Calculated properties

* triclinic SnSi7Ge8 (P1), P_Ge (site 8 of 8), 1 in 16: PET-OMat-S (machine-learned potential) energy of substitution 0.10 eV
* NbWMo2S8 (P3m1), Bi substituting for Mo (site 2 of 2), 1 in 6: GFN1-xTB (tight binding) (remark: doubtful: it relaxed to a cell whose proportions differ from the given one's by over 8%) average DOS within approximately ±0.4 eV of the Fermi level 0.351 states/eV per atom
* orthorhombic CdHgZnTe3(1 0 0) surface (Imm2), 9.0 Å film: DFT-PBE (remark: doubtful: it includes the strain energy of another functional's geometry) surface energy 0.17 J/m²
* Z phase (NbCrN), (1 0 0) surface, 6.0 Å film: RPBE (remark: doubtful) work function 3.33 eV